Mg₂Cd₄S₅Se [Pmm2, No. 25] by PBEsol (remark: without LO-TO splitting) -> ω_max(Γ) 310 1/cm